Crystal & Space group & Case & Method & Result & experimental value \\
\hline
α-Sn & Fd-3m & -0.5% biaxial strain in the (001) plane & PBEsol & density 5.710 g/cm³; mean distance to the nearest neighbour 2.820 Å; shortest distance from Sn to its first shell of neighbours 2.820 Å; longest distance from Sn to its first shell of neighbours 2.820 Å; strain normal to the (001) plane 0.523 % & unstrained Sn (Fd-3m): density = 5.7 g/cm³ (less dense allotrope) \\
BaSnHf$_{2}$O$_{6}$ & P4/mmm, tetragonal & - & PBE & density 8.140 g/cm³; mean distance to the nearest neighbour 2.249 Å; lattice constant a 4.167 Å; lattice constant c 8.329 Å; mean distance from the Sn site to its 12 nearest neighbours 2.939 Å & - \\